When Co$_{\mathrm{Ni}}$ in orthorhombic NiMgSi (Pnma, no. 62) (1 in every 8 substituted) is calculated with r²SCAN, the average DOS within approximately ±0.4 eV of the Fermi level is 0.347 states/eV per atom.
When neutral V$_{\mathrm{Ni}}$ (site 3 of 3) in orthorhombic Al$_{2}$ZnNi$_{5}$ (Cmmm, no. 65) (simulation box of 32 atoms) is calculated with HSE, the average DOS within approximately ±0.4 eV of the Fermi level is 0.232 states/eV per atom.
When Ir$_{\mathrm{Co}}$ (next to 12 Co) in cubic NiCo$_{7}$ (Fm-3m, no. 225) (1.79% Ir-doped) is calculated with r²SCAN+rVV10, the average DOS within approximately ±0.4 eV of the Fermi level is 0.869 states/eV per atom, the near-E$_{F}$ spin polarization is -69.77 %, the total magnetic moment per cell is 108 μ_B and the highest spin magnetic moment among all atomic sites is 1.964 μ_B.
We ran vdW-DF-cx on neutral Ag$_{\mathrm{Y}}$ in cubic Ag$_{5}$Y (F-43m, no. 216) (simulation box of 24 atoms) and found that its average DOS within approximately ±0.4 eV of the Fermi level is 0.444 states/eV per atom.
When Hf$_{\mathrm{Zr}}$ (14-fold site) in monoclinic PdRu$_{5}$Zr$_{6}$ (C2/m, no. 12) (1 in every 12 substituted) is calculated with optB86b-vdW, the average DOS within approximately ±0.4 eV of the Fermi level is 0.579 states/eV per atom.
We ran SOGGA on Cu$_{\mathrm{Mn}}$ in monoclinic MnCrV$_{3}$ (C2/c, no. 15) (1 in every 6 substituted) and found that its average DOS within approximately ±0.4 eV of the Fermi level is 0.784 states/eV per atom.
We ran r²SCAN-L on C$_{\mathrm{N}}$ in tetragonal PdBaN (P4$_{2}$/mmc, no. 131) (1 in every 8 substituted) and found that its average DOS within approximately ±0.4 eV of the Fermi level is 0.430 states/eV per atom.
When neutral Mo$_{\mathrm{Al}}$ (site 4 of 4) in orthorhombic Al$_{4}$Ag$_{2}$MoNb (Pmm2, no. 25) (simulation box of 32 atoms) is calculated with HSE, the average DOS within approximately ±0.4 eV of the Fermi level is 0.486 states/eV per atom.
When Si$_{\mathrm{C}}$ (site 1 of 2) in hexagonal AlNb$_{4}$C$_{3}$ (P6$_{3}$/mmc, no. 194) (16.7% Si-doped) is calculated with HSE, the average DOS within approximately ±0.4 eV of the Fermi level is 0.386 states/eV per atom.
We ran HISS on Bi substituting for Si (site 6 of 7) in Si7C3Ge4 (P1) (1 in 14) and found that its average DOS within approximately ±0.4 eV of the Fermi level is 0.071 states/eV per atom.
We ran LDA on neutral V$_{\mathrm{Al}}$ (next to 6 Al, 3 Cu, 2 Ni and 3 Pt) in trigonal Al$_{3}$CuNiPt (P3m1, no. 156) (simulation box of 36 atoms) and found that its average DOS within approximately ±0.4 eV of the Fermi level is 0.256 states/eV per atom.
When Al$_{\mathrm{Si}}$ (next to 1 C) in monoclinic Ge$_{3}$SiC (Cm, no. 8) (7.14% Al-doped) is calculated with r²SCAN, the average DOS within approximately ±0.4 eV of the Fermi level is 0.058 states/eV per atom.